r²SCAN predicts that ZnAg2GeTe4 (I-4, tetragonal) has a net magnetic moment of 0.0 μB/atom.
r²SCAN predicts that BeCdSi2N4 (I-4, tetragonal) has a shear modulus of 118 GPa and a Young's modulus of 297 GPa.
r²SCAN predicts that Au2Pt2Mg7 (Imm2, orthorhombic) has a density of 7.93 g/cm³, an energy above competing phases of 14 meV/atom, a cohesive energy of 3.39 eV/atom and a states at Fermi level of 0.30 per eV per atom.
diffusion Monte Carlo on cohesion (with LDA's fixed nodes, against r2SCAN) gives KRbS (Pnma, orthorhombic) a correction by diffusion Monte Carlo to the cohesive energy of 0.07 eV per atom.